crystal; symmetry; case; method; remark; computed band gap [eV]
Ca2Ni2O5; P4/mmm, #123; (110) biaxial strain, ε = +1.2%; HSEsol; doubtful; 0.84
L12 AlCo3; -; (001) biaxial strain, ε = +3%; PBEsol+SOC; -; 0.00